Simulation summary

## CoNi3 (R-3m), +2.4% biaxial strain in the (0001) plane
MACE-MPA-0 (machine-learned potential) results
ΔE vs. the undeformed cell: 15.78 meV atom⁻¹
average in-plane normal stress (+ tensile, − compressive): 9.057 GPa

## trigonal ordered In0.375Ga0.625Se0.625S0.375 (P3m1), +0.75% (0001) biaxial strain
rVV10 results
ΔE vs. the undeformed cell: 0.833 meV atom⁻¹
average in-plane normal stress (+ tensile, − compressive): 0.668 GPa

## orthorhombic LiSi2P3 (Imm2), +2.25% [001]/[100] shear strain
SevenNet-l3i5 (machine-learned potential) results
ΔE vs. the undeformed cell: 1.125 meV atom⁻¹
τ_shear: 0.833 GPa

## orthorhombic ZnHgBeS3 (Imm2), +0.75% (100) biaxial strain
DFT-r2SCAN results
ΔE vs. the undeformed cell: 0.996 meV atom⁻¹
average in-plane normal stress (+ tensile, − compressive): 1.083 GPa

## hexagonal Te2Se (P63mc), +3% [1-100] uniaxial strain
DFT (LDA) results
ΔE vs. the undeformed cell: 3.784 meV atom⁻¹
longitudinal stress in uniaxial tension (+) or compression (−): 1.459 GPa

## Al2SiTe (I-42d), +2.25% shear strain between [001] and [100]
DFT-r2SCAN results
ΔE vs. the undeformed cell: 1.730 meV atom⁻¹
τ_shear: 0.933 GPa

## trigonal Ga2NP (P3m1), -1.2% (10-10) biaxial strain
PET-OMat-S (machine-learned potential) results
ΔE vs. the undeformed cell: 3.259 meV atom⁻¹
average in-plane normal stress (+ tensile, − compressive): -2.781 GPa

## hexagonal Au2ScHgSi2 (P-6m2), +4.5% (0001) biaxial strain
PET-OMAD-S (machine-learned potential) results
ΔE vs. the undeformed cell: 33.57 meV atom⁻¹
average in-plane normal stress (+ tensile, − compressive): 5.486 GPa

## BeTe (P42/mnm), -2% uniaxial strain along [110]
DFT-r2SCAN results
ΔE vs. the undeformed cell: 1.704 meV atom⁻¹
longitudinal stress in uniaxial tension (+) or compression (−): -1.125 GPa

## IrPtSn4 (P4/mmm), +1.6% biaxial strain in the (001) plane, other dimensions held
PET-OMat-S (machine-learned potential) results
ΔE vs. the undeformed cell: 7.310 meV atom⁻¹
average in-plane normal stress (+ tensile, − compressive): 3.121 GPa

## hexagonal gallium mononitride, +1% (11-20) biaxial strain
Tersoff (force field) results
ΔE vs. the undeformed cell: 2.594 meV atom⁻¹
average in-plane normal stress (+ tensile, − compressive): 3.649 GPa

## rhombohedral ordered Sc0.5In0.5N (R-3m), +2.4% (0001) biaxial strain
DFT-r2SCAN results
ΔE vs. the undeformed cell: 18.32 meV atom⁻¹
average in-plane normal stress (+ tensile, − compressive): 10.02 GPa

## 2H-WS2 (P63/mmc), +2.4% shear strain between [0001] and [11-20]
PET-OMAD-S+D3(BJ) (machine-learned potential) results
ΔE vs. the undeformed cell: 0.796 meV atom⁻¹
τ_shear: 0.628 GPa

## monoclinic CuLi5O4 (C2/m), -1.5% (100) biaxial strain
DFT-PBEsol results
ΔE vs. the undeformed cell: 2.123 meV atom⁻¹
average in-plane normal stress (+ tensile, − compressive): -2.466 GPa

## monoclinic Hg2Cd2Mg2TeS5 (C2), under uniaxial strain of +3% in the [010] direction, other dimensions fixed
DFT-r2SCAN results
ΔE vs. the undeformed cell: 4.548 meV atom⁻¹
longitudinal stress in uniaxial tension (+) or compression (−): 1.841 GPa

## rhombohedral SnPdF6 (R-3), +1.5% (0001) biaxial strain
PET-MAD-S 1.6 (machine-learned potential) results
ΔE vs. the undeformed cell: 0.513 meV atom⁻¹
average in-plane normal stress (+ tensile, − compressive): 0.360 GPa